First-principles data

1. trigonal ordered Sn₀.₁₂₅Si₀.₈₇₅ in P3m1, under biaxial strain of +1% in the (0001) plane: GFN1-xTB (tight binding) volume 23.4 Å³/atom
2. tetragonal TaNbCN in P4/mmm, under biaxial strain of -1.2% in the (001) plane: r2SCAN lattice constant a 3.099 Å, lattice constant c 4.471 Å, density 11.60 g/cm³, mean distance to the nearest neighbour 2.191 Å, shortest distance from Nb to its first shell of neighbours 2.191 Å, longest distance from Nb to its first shell of neighbours 2.236 Å
3. PdAuSn8 in C222: r²SCAN+rVV10 (remark: doubtful) density of states within about 0.2 eV of the Fermi level 0.402 states/eV per atom
4. orthorhombic GeSi₂O₆ in C222: LDA longest distance from O to its first shell of neighbours 1.720 Å
5. rhombohedral ordered Hf₀.₈Zr₀.₂N in R-3m, under biaxial strain of +2% in the (010) plane: PET-OMAD-S (machine-learned potential) volume 11.7 Å³/atom
6. triclinic NiNb₂O₆ in P-1, cell parameters taken from NiV₂O₆: PBEsol mean distance to the nearest neighbour 1.827 Å, mean distance from the Nb site to its first shell of neighbours 1.857 Å
7. Y2ScAlN4 in R3m: r2SCAN formation energy -1.72 eV/atom
8. monoclinic Mg₃CdHg₄O₈ in Pm: PBEsol (remark: doubtful: the gap is so narrow that the bands may be inverted) hole mass (harmonic mean over directions) 2.699 m_e
9. KBiHf2S6 in P4/mmm: HSE06@PBE calculated smallest direct gap 1.242 eV
10. monoclinic Sc₄YAlN₆ in C2: PBE (remark: doubtful) mean electronic relative permittivity 10.53
11. alpha-cristobalite SiO2 in P43212, +2% uniaxial strain along [110]: PBE lattice constant a 5.122 Å, lattice constant c 7.087 Å, density 2.147 g/cm³, mean distance to the nearest neighbour 1.635 Å, shortest distance from Si to its first shell of neighbours 1.635 Å, longest distance from Si to its first shell of neighbours 1.636 Å; vs expt.: unstrained SiO2 (cristobalite (tetragonal), P41212): a = 4.979 Å; unstrained SiO2 (cristobalite, tetragonal, P41212): density 2.3 g/cm³
12. hexagonal CoAg in P-6m2: LAK (remark: doubtful: it includes the strain energy of another functional's geometry) formation energy 0.50 eV/atom
13. tetragonal Mn₄ZnAl₁₁ in P4mm: PBE volume 14.2 Å³/atom
14. tetragonal TaVSe₅ in I4mm, at a pressure of 0.5 GPa: MACE-MPA-0 (machine-learned potential) volume 36.9 Å³/atom
15. hexagonal BAs in P6₃/mmc, +4.5% strain applied along the [11-20] axis: LDA lowest optical phonon at the zone centre (negative if imaginary) 29.35 cm⁻¹
16. monoclinic Sr₃Nb₂S₇ in C2/m, at a pressure of 1.5 GPa: PBEsol lattice constant a 6.701 Å, lattice constant b 6.698 Å, lattice constant c 12.51 Å, density 4.133 g/cm³, mean distance to the nearest neighbour 2.545 Å, shortest distance from S to its first shell of neighbours 2.368 Å
17. MoO₃, two-dimensional crystal, +0.5% in-plane biaxial strain: TPSS ionization energy 8.56 eV
18. hexagonal LaPt₃B in P6/mmm: PBE formation energy -0.69 eV/atom
19. tetragonal Co₂ZrPt₂ in I4/mmm: PBEsol volume 15.3 Å³/atom
20. tetragonal Sr₃Ti₂SnO₉ in P4/mmm: TPSS mean electron effective mass 0.64 m_e
21. trigonal CuGaOTe in P3m1, at a pressure of 1.5 GPa: PBE density of states within about 0.2 eV of the Fermi level 0.479 states/eV per atom, mean Fermi velocity 4.465 10⁵ m/s
22. SnSSe, two-dimensional crystal, uniaxially strained in-plane by -0.75%, normal to a shortest lattice vector: HSE06@PBE calculated smallest direct gap 2.092 eV
23. orthorhombic ScBN₂ in Pmma: rVV10 formation energy -0.90 eV/atom
24. tetragonal MnS in I-4m2: r²SCAN+rVV10 calculated band gap 1.98 eV